Computed values

- GeIn4STe6 (space group P-3m1), using the GeAs4STe6 cell parameters: r2SCAN+rVV10 lowest zone-centre optic mode frequency (negative when imaginary) -82.75 cm^-1
- BaMgAsF (space group P4/nmm): MS-PBEl volume 23.9 Å³ per atom
- Ta2WTi (space group Fm-3m), using the Ta2WRu cell parameters: PBEsol electron-phonon coupling parameter 0.895, electronic mean free path at T = 300 K 2.975 nm
- Ca3SeSiC2 (space group Cmmm): HSE06 m_e* 0.28 m_e
- RbHS (rubidium hydrogen sulfide) (space group Cmcm), biaxial ε_∥ = -1%, (001) plane: r²SCAN (remark: without LO-TO splitting) top zone-centre optical mode 2634 cm^-1
- CrB-type niobium monoboride: vdW-DF3-opt2 N(E) within ~0.2 eV of E_F 0.248 states/eV per atom, ⟨v_F⟩ 5.647 10⁵ m/s
- Ca2In4Si3Ge (space group Cm): PBEsol average distance between Ge and its 7 nearest neighbours 2.880 angstrom, average distance between Si and its 7 nearest neighbours 2.862 angstrom
- BaPt3 (space group R-3m), -4.5% strain along the [11-20] axis, no transverse cell relaxation: r²SCAN N(E) within ~0.2 eV of E_F 0.545 states/eV per atom, ⟨v_F⟩ 5.611 10⁵ m/s, elastic strain energy 41.69 meV/atom, σ_uniaxial (tensile > 0) -12.32 GPa
- K2Li2HfTe4 (space group C222): PET-OMat-S+D3(BJ) (machine-learned potential) arithmetic mean of the Voigt and Reuss shear moduli 8.30 GPa, Young's modulus (Voigt–Reuss–Hill average) 21.30 GPa, ν (Hill average) 0.283, aggregate compressional wave velocity V_P 2.473 km s⁻¹, transverse sound velocity v_t of the polycrystalline aggregate 1.360 km s⁻¹, Debye temperature derived from elastic moduli 142.0 K
- BaSn2O3 (space group C2/c), +2.25% [001]/[010] shear strain: AM05 computed direct gap E_g,dir 1.552 eV
- half-Heusler TiNiSb: r²SCAN intrinsic resistivity at 300 K 51.1 μΩ-cm
- Mg2HgZnTe2Se2 (space group Pmm2): mBEEF volume 29.4 Å³ per atom
- Fr2CaTe2 (space group Ibam): PET-MAD-S 1.6 (machine-learned potential) bulk modulus B_0 13 GPa
- 2H-aluminum nitride: PBEsol on HSE06 bands+SOC hole drift mobility μ_p (⊥ c, T = 300 K) 27.81 cm²/(V s), c-axis hole mobility at 300 K 163.8 cm²/(V s), mean in-plane hole mobility at 300 K (plane of strain) 95.78 cm²/(V s), hole mobility μ_⊥ at 300 K (perpendicular to the strain plane) 27.81 cm²/(V s) [measured: hole mobility = 14 cm²/(V s) (wurtzite, highest value), hole mobility = 14 cm²/(V s) (wurtzite, 300 K, intrinsic), hole mobility = 14 cm²/(V s) (298 K)]
- MgCd2InPd6Si2 (space group R3m): PET-OMat-S (machine-learned potential) arithmetic mean of the Voigt and Reuss shear moduli 43.32 GPa, Young's modulus (Voigt–Reuss–Hill average) 116.2 GPa, elastic constant C11 180.9 GPa, elastic constant C12 90.10 GPa, elastic constant C13 84.74 GPa, elastic constant C33 224.9 GPa
- HgTeSeS (space group C2/m): MACE-MPA-0+D3(BJ) (machine-learned potential) (remark: doubtful: it relaxed to a cell whose proportions differ from the given one's by over 8%) bulk modulus B_0 37 GPa